Computed values

| Crystal | System | Functional | Spontaneous polarization P$_{s}$ (half the switched charge along c) [μC cm⁻²] |
|---|---|---|---|
| wurtzite BeO doped with 4.17% Zn on the cation sites | stress-free, one quasi-random Be46Zn2O48 cell, uniform polarization reversal through the layered hexagonal structure | GGA-PBEsol | 121.8 |